Crystal & System & Functional & Remark & Result \\
\hline
Mo-O bond breaking by Cl⁻(aq) in MoO3 modeled as a MoO2(OH)-OMoO2OH cluster & 3 extra explicit H2O, [etchant] = 1 M, incoming ligand coordinates to the metal first & LC-ωPBE-D3(BJ)/SMD//B3LYP-D4 & this method missed its lab check; the change with temperature is unreliable; the vibrations don't confirm a saddle; the metal has fewer neighbors than in many solids, so may react far more easily than its film; the metal may hold too few waters; ωB97M-V's barriers on metals are below measured ones; forms with a further bridge, which can be much lower, were left out & log10 of the Eyring rate constant per bond (s⁻¹) at 80 °C and 1 M etchant 6.8 \\
acid hydrolysis of the Si–O bond in the SiO2 cluster model Si(OH)2F-OSi(OH)3 by aqueous H3O⁺ & no additional explicit waters, 1 M etchant, associative pathway & LC-ωPBE-D3(BJ)/SMD//B3LYP-D4 & this method missed its lab check; the change with temperature is unreliable; with so few waters the barrier may be far off & log10 of the Eyring rate constant per bond (s⁻¹) at 80 °C and 1 M etchant -1.5; log10 of the Eyring rate constant per bond (s⁻¹) at 160 °C and 1 M etchant 0.2 \\
breaking of the germanium-hydrogen bond in GeH2(SiH3)-H (a molecular model of SiGe) by the F⁻ ion in water & direct reaction in 1 M etchant without forming an adduct, 3 extra explicit solvent waters & ωB97M-V/SMD//B3LYP-D4 & this method missed its lab check; the change with temperature is unreliable; ωB97M-V's barriers for Ge and SiGe are far above those from measured etch rates & log10 of the Eyring rate constant per bond (s⁻¹) at 80 °C and 1 M etchant -13.6 \\
aqueous cleavage of the Ti-N bond of Ti(NH2)3-NHTi(NH2)3 (a cluster model of a nitrogen-rich nitride of Ti) by OH⁻ & reactants plus 3 explicit H2O, etchant conc. 1 M, hydrolysis route & ωB97M-V/C-PCM//B3LYP-D4 & this method missed its lab check; the change with temperature is unreliable; the metal has fewer neighbors than in many solids, so may react far more easily than its film; the metal may hold too few waters; ωB97M-V's barriers on metals are below measured ones; forms with a further bridge, which can be much lower, were left out & log10 of the Eyring rate constant per bond (s⁻¹) at 80 °C and 1 M etchant 8.6 \\
aqueous cleavage of the Si-H bond of Si-H at a corner of a ten-atom cage cut from silicon and capped with H, as on a (111) face (a cluster model of silicon) by F⁻ with NH4⁺ & 3 additional explicit water molecules, 1 M preassociated etchant, associative pathway & LC-ωPBE-D3(BJ)/SMD//B3LYP-D4 & this method missed its lab check; the change with temperature is unreliable & log10 of the reaction rate per bond in 1/s from the Eyring equation at 80 °C with the preassociated etchant complex at 1 M -9.3 \\
acid hydrolysis of the Si–O bond in the SiO2 cluster model Si(OSiH3)F2-OSiH3 by aqueous H3O⁺ & no additional explicit waters, 1 M etchant, associative pathway & DLPNO-CCSD(T)/CBS//B3LYP-D4 plus ωB97M-V/SMD solvation & this method missed its lab check; the change with temperature is unreliable; with so few waters the barrier may be far off & log10 of the Eyring rate constant per bond (s⁻¹) at 80 °C and 1 M etchant -4.2; log10 of the Eyring rate constant per bond (s⁻¹) at 160 °C and 1 M etchant -2.2 \\
aqueous silicon oxynitride etch step in which water breaks the Si-O bond of the model cluster Si(NH2)3-OSiH3 with the help of NH3 & 1 M etchant, 3 more waters treated explicitly, associative channel & LC-ωPBE-D3(BJ)/SMD//B3LYP-D4 & this method missed its lab check; the change with temperature is unreliable; probably overstates the barrier, as another protonated group would leave first & log10 of the Eyring rate constant per bond (s⁻¹) at 80 °C and 1 M etchant 1.1 \\
the aqueous cleavage of the Sn-O bond of Sn(OH)3-OSn(OH)3 (a cluster model of SnO2) by acetic acid & 3 further explicit waters, etchant at 1 mol/L, a path on which the metal first binds the new group & LC-ωPBE-D3(BJ)/SMD//B3LYP-D4 & this method missed its lab check; the change with temperature is unreliable; the metal has fewer neighbors than in many solids, so may react far more easily than its film; the metal may hold too few waters; ωB97M-V's barriers on metals are below measured ones; forms with a further bridge, which can be much lower, were left out & log10 of the Eyring rate constant per bond (s⁻¹) at 80 °C and 1 M etchant 6.0 \\
acid hydrolysis of the Ge–Se bond in the GeSe cluster model GeH2(OH)-SeGeH3 by aqueous H3O⁺ & 1 M etchant, 3 more waters treated explicitly, associative channel & r2SCAN-D4/SMD//B3LYP-D4 & this method missed its lab check; the change with temperature is unreliable; probably too high, as the hydronium must stay beside the bond & log10 of the Eyring rate constant per bond (s⁻¹) at 80 °C and 1 M etchant -3.5; log10 of the Eyring rate constant per bond (s⁻¹) at 160 °C and 1 M etchant -2.3 \\
aqueous cleavage of the Ga-O bond of Ga(OH)2(H2O)-OSn(OH)3 (a cluster model of an oxide of In, Ga, Zn or Sn, such as IGZO or ITO) by acid hydrolysis with H3O⁺ & reactants plus 3 explicit H2O, etchant conc. 1 M, hydrolysis route & LC-ωPBE-D3(BJ)/SMD//B3LYP-D4 & this method missed its lab check; the change with temperature is unreliable; a structure keeps a stray imaginary mode; the metal has fewer neighbors than in many solids, so may react far more easily than its film; the metal may hold too few waters; ωB97M-V's barriers on metals are below measured ones; forms with a further bridge, which can be much lower, were left out & log10 of the Eyring rate constant per bond (s⁻¹) at 80 °C and 1 M etchant 5.9; log10 of the Eyring rate constant per bond (s⁻¹) at 160 °C and 1 M etchant 7.2 \\
the aqueous oxidation of the Si-Si bond of SiH(NH2)2-SiH3 (a cluster model of silicon-rich nitride) by peracetic acid & 3 further explicit waters, etchant at 1 mol/L, multistep oxidation & ωB97M-V/C-PCM//B3LYP-D4 & this method missed its lab check; the change with temperature is unreliable & log10 of the Eyring rate constant per bond (s⁻¹) at 80 °C and 1 M etchant 5.1 \\
Ge–N bond cleavage in GeF3-NH2 (a cluster model of an oxidized germanium nitride surface) by HF in aqueous solution & 1 M etchant, 3 more waters treated explicitly, associative channel & DLPNO-CCSD(T)/CBS//B3LYP-D4 plus ωB97M-V/SMD solvation & this method missed its lab check; the change with temperature is unreliable & log10 of the Eyring rate constant per bond (s⁻¹) at 80 °C and 1 M etchant -1.0 \\
rupture of the Si–N linkage upon H2PO4⁻ attack on Si(OH)F2–NHSiH3 (a molecular model of silicon nitride) in aqueous media & 1 M etchant, 3 more waters treated explicitly, associative channel & r2SCAN-D4/SMD//B3LYP-D4 & this method missed its lab check; the change with temperature is unreliable; ωB97M-V's Si-N barriers are far below those from measured etch rates & log10 of the Eyring rate constant per bond (s⁻¹) at 80 °C and 1 M etchant 9.8; log10 of the Eyring rate constant per bond (s⁻¹) at 160 °C and 1 M etchant 8.5 \\
the aqueous cleavage of the Ge-O bond of GeH(GeH3)2-OH (a cluster model of germanium) by F⁻ & 3 further explicit waters, etchant at 1 mol/L, associative path & r2SCAN-D4/SMD//B3LYP-D4 & this method missed its lab check; the change with temperature is unreliable & log10 of the Eyring rate constant per bond (s⁻¹) at 80 °C and 1 M etchant -0.1 \\
the aqueous cleavage of the Si-O bond of Si(OH)F2-OSi(OH)3 (a cluster model of SiO2) by two HF & 3 further explicit waters, etchant at 1 mol/L, its parts already together, associative path & PBE0-D3(BJ)/SMD//B3LYP-D4 & this method missed its lab check; the change with temperature is unreliable & log10 of the reaction rate per bond in 1/s from the Eyring equation at 80 °C with the preassociated etchant complex at 1 M 5.9 \\
breaking of the Zr-O bond of ZrF3-OSi(OH)3 by water in aqueous solution (a model cluster for zirconium silicate) & 3 extra explicit H2O, pure water, hydrolysis reaction & ωB97M-V/C-PCM//B3LYP-D4 & this method missed its lab check; the change with temperature is unreliable; the metal has fewer neighbors than in many solids, so may react far more easily than its film; the metal may hold too few waters; ωB97M-V's barriers on metals are below measured ones; forms with a further bridge, which can be much lower, were left out & log10 k (Eyring, per bond, k in s⁻¹, 80 °C, pure water) 3.2; log10 k (Eyring, per bond, k in s⁻¹, 160 °C, pure water) 4.9 \\